Calculated properties

Within DFT (PBEsol), cubic NaLi3O2 (Pn-3m) is found to have a highest zone-centre vibration of the computed cell of 574.8 cm⁻¹, a shear modulus (Hill average) of 15.06 GPa, a Young's modulus (Hill average) of 42.18 GPa and a Poisson's ratio (Hill average) of 0.401.